With DFT (PBE), we obtain for BaCaTi2O6 [Pmm2] (+4.5% uniaxial strain along [010], other dimensions held) a calculated smallest direct gap of 2.514 eV.